Q: What does r2SCAN+rVV10 give for the (101) facet of Ba$_{8}$Sb$_{4}$H$_{2}$O in I4/mmm, #139?
A: The surface formation energy is 0.63 J/m^2.

Q: What does DFT (r2SCAN) give for the (010) facet of Ba$_{2}$Y$_{2}$O$_{5}$ in Pbam, #55?
A: The surface formation energy is 0.57 J/m^2.

Q: What does DFT (r2SCAN) give for the (201) facet of Mo$_{2}$MnB$_{2}$ in P4/mbm, #127?
A: The surface formation energy is 3.01 J/m^2.

Q: What does DFT (r2SCAN) give for the (110) surface of LuAg8Mg16Ga7Te32 in I-42m?
A: The surface formation energy is 0.33 J/m^2.

Task: estimate the r2SCAN+rVV10 result for the (111) facet of Sr$_{2}$Sn in Pnma, #62.
Answer: surface formation energy 0.69 J/m^2

Q: What does DFT-LDA give for the (100) surface of rock-salt TiN in Fm-3m?
A: The surface formation energy is 1.72 J/m^2.

Q: What does DFT (r2SCAN) give for the (100) facet of TlGa$_{15}$Mo$_{8}$O$_{48}$ in Fmm2, #42?
A: The surface formation energy is 2.52 J/m^2.

Q: What does DFT (r2SCAN) give for the (21$\bar{3}$0) facet of 4H-SiC?
A: The surface formation energy is 3.14 J/m^2.
Experiment gives SiC (phase not stated) a mean surface energy of 2.8 J/m² (ceramic).

Task: estimate the DFT (r2SCAN) result for the (110) facet of Co$_{14}$Al in P4$_{2}$/mnm, #136.
Answer: surface formation energy 2.25 J/m^2

Task: estimate the DFT (r2SCAN) result for the (211) facet of Mg$_{3}$InN in Pm$\bar{3}$m, #221.
Answer: surface formation energy 1.08 J/m^2

Q: What does DFT (r2SCAN) give for the (001) facet of Ba$_{4}$Cu$_{2}$Sc$_{2}$O$_{9}$ in Fmmm, #69 (remark: may be polar)?
A: The surface formation energy is 0.98 J/m^2.

Q: What does DFT (r2SCAN) give for the (100) facet of LaPd$_{3}$Pt$_{2}$ in Cmmm, #65?
A: The surface formation energy is 1.57 J/m^2.

Task: estimate the r2SCAN+rVV10 result for the (10$\bar{1}$2) facet of Fe$_{3}$Al$_{2}$Ge in P6$_{3}$/mmc, #194.
Answer: surface formation energy 1.86 J/m^2

Task: estimate the DFT (r2SCAN) result for the (11$\bar{2}$0) facet of Ta$_{3}$V$_{7}$Si$_{6}$ in P$\bar{6}$2m, #189.
Answer: surface formation energy 2.72 J/m^2

Task: estimate the r2SCAN+rVV10 result for the (110) facet of RhTe$_{7}$Se$_{32}$ in P1, #1 (remark: perhaps lowered by a distortion).
Answer: surface formation energy 0.21 J/m^2

Q: What does r2SCAN+rVV10 give for the (20$\bar{1}$) facet of Cu$_{2}$HgGeTe$_{3}$Se in Cm, #8?
A: The surface formation energy is 0.49 J/m^2.

Task: estimate the DFT (r2SCAN) result for the (101) facet of Sb$_{5}$Se$_{5}$S$_{2}$ in C2/m, #12.
Answer: surface formation energy 0.15 J/m^2

Q: What does DFT (r2SCAN) give for the (11$\bar{1}$) facet of Zr$_{2}$Ti$_{3}$Si$_{4}$ in P2$_{1}$/c, #14?
A: The surface formation energy is 2.35 J/m^2.

Q: What does DFT (r2SCAN) give for the (041) facet of Fe$_{2}$Co$_{5}$Ga in Pbam, #55?
A: The surface formation energy is 2.05 J/m^2.

Q: What does DFT (r2SCAN) give for the (111) surface of ZrPdSn in F-43m?
A: The surface formation energy is 1.73 J/m^2.

Q: What does DFT (r2SCAN) give for the (101) facet of TlBa$_{7}$(O$_{2}$)$_{8}$ in Fmm2, #42?
A: The surface formation energy is 0.42 J/m^2.

Q: What does r2SCAN+U+rVV10 give for the (11$\bar{1}$) facet of Sr$_{2}$V$_{3}$O$_{9}$ in Cc, #9?
A: The surface formation energy is 0.92 J/m^2.

Q: What does DFT (r2SCAN) give for the (021) facet of Sc$_{6}$O$_{5}$ in C2/m, #12?
A: The surface formation energy is 1.39 J/m^2.

Q: What does DFT (r2SCAN) give for the (10$\bar{1}$2) facet of SrPb$_{3}$O$_{4}$ in P$\bar{6}$2c, #190 (remark: perhaps lowered by a distortion)?
A: The surface formation energy is 0.42 J/m^2.

Q: What does DFT (PBEsol) give for the (021) facet of Y$_{2}$Ir$_{5}$B$_{4}$ in Fmmm, #69?
A: The surface formation energy is 2.29 J/m^2.

Q: What does DFT (r2SCAN) give for the (0001) facet of Ti$_{2}$FeCoSb$_{2}$ in R3m, #160?
A: The surface formation energy is 1.70 J/m^2.

Task: estimate the DFT (r2SCAN) result for the (01-18) surface of Dy4Cu3Ga in R-3m.
Answer: surface formation energy 1.17 J/m^2

Task: estimate the r2SCAN+rVV10 result for the (110) surface of stannite Cu2ZnGeSe4 in I-42m (remark: may be polar).
Answer: surface formation energy 0.62 J/m^2

Q: What does DFT (r2SCAN) give for the (001) surface of HfPdGe in Pnma?
A: The surface formation energy is 1.92 J/m^2.

Task: estimate the DFT (r2SCAN) result for the (10$\bar{1}$1) facet of Hf$_{2}$AlN MAX phase.
Answer: surface formation energy 1.86 J/m^2

Q: What does r2SCAN+rVV10 give for the (010) surface of Sb4Te5S in Cm?
A: The surface formation energy is 0.49 J/m^2.

Q: What does DFT (r2SCAN) give for the (001) facet of AgCuAl$_{2}$Se$_{4}$ in I$\bar{4}$2m, #121?
A: The surface formation energy is 0.34 J/m^2.